At the HSEsol level, a PbSn2S3(10-10) slab (P-3m1, trigonal) (14.5-Å-thick slab) shows a theoretical E_gap of 1.17 eV.
At the r2SCAN meta-GGA level, the neutral carbon vacancy in SrC2-II (C2/c, monoclinic) (calculated in a cell of 24 atoms) shows a total spin moment ms of the cell of 2 Bohr magnetons.
At the DFT (PBEsol) level, a neutral As vacancy (site 2 of 2) in Al2PAs (P-4m2) (24-atom cell) shows a mean outward displacement of first-shell atoms from the defect site of -0.176 Å and a largest displacement of a host atom of 0.894 Å.
At the rev-vdW-DF2 level, a 2D form of SnPbO2 (P4/nmm, tetragonal) (2-layer-thick film) shows an electron affinity of 3.73 eV.
At the HSEsol level, Al2GaBN4 (Aem2, orthorhombic) shows a theoretical E_gap of 4.13 eV.
As measured, Co (Fm-3m) has a mean surface energy of 2.282 J/m² (high temperature, near melting point). According to vdW-DF-cx, a Co(001) slab (Fm-3m, cubic) (15.6-Å-thick slab) (remark: doubtful: it includes the strain energy of another functional's geometry) has a surface formation energy of 3.30 J/m2.
At the DFT (PBEsol) level, a CuCoTi2(010) slab (P2_1/m, monoclinic) (9.0-Å-thick slab) (remark: doubtful: it includes the strain energy of another functional's geometry) shows a surface formation energy of 2.52 J/m2.
According to DFT (PBEsol), a neutral O vacancy in MoO3 (Pm-3m) (32-atom cell) has a mean outward displacement of first-shell atoms from the defect site of 0.101 Å and a largest displacement of a host atom of 0.104 Å.
According to DFT (PBEsol), Ru2CSi (P21) has a cell volume per atom of 11.9 A^3/atom.
At the DFT (PBE) level, the neutral molybdenum vacancy (site 2 of 2) in MoW2N3 (P3m1, trigonal) (calculated in a cell of 48 atoms) shows a DOS within ~0.4 eV of EF of 0.615 states/eV per atom.
At the r2SCAN meta-GGA level, ellisite (Tl3AsS3) shows an ε(0) of 21.5.
At the vdW-DF-C09 level, a hexagonal close-packed Ir(0001) slab (20.0-Å-thick slab) shows a DOS within ~0.2 eV of EF of 1.345 states/eV per atom.
At the DFT (PBE) level, a neutral tin-on-germanium antisite defect in GeSiCSn (R3m, rhombohedral) (-2% biaxial epitaxial strain on (0001) (ordered-phase indexing), 28-atom simulation cell) shows a mean outward displacement of first-shell atoms from the defect site of 0.107 Å and a largest displacement of a host atom of 0.135 Å.
At the PBE+D3(BJ) level, a 2D form of ordered InSe0.5S0.5 (R3m, rhombohedral) (2-layer-thick film) (remark: doubtful) shows an electron affinity of 4.86 eV.
At the DFT (PBEsol) level, NiCoFe2 (Cmcm, orthorhombic) shows a cell volume per atom of 10.9 A^3/atom.
According to DFT (PBEsol), Li2AgP (P63/mmc) has a lowest q = 0 optical phonon frequency ν_opt (minus sign if imaginary) of 33.31 cm-1.